Calculated properties

Crystal & Space group & Case & Method & Result \\
\hline
Nb$_{5}$W$_{4}$ & P$\bar{3}$m1, No. 164 & - & optB88-vdW & density of states N(E) averaged over approximately E$_{F}$ ± 0.2 eV 0.688 states/eV per atom \\
Fe2Rh5Pt & I4/mmm & +3% biaxial strain in the (001) plane & OFR2 & density of states N(E) averaged over approximately E$_{F}$ ± 0.2 eV 0.907 states/eV per atom; spin polarization P close to the Fermi level 8.03 %; highest spin magnetic moment among all atomic sites 3.190 Bohr magnetons \\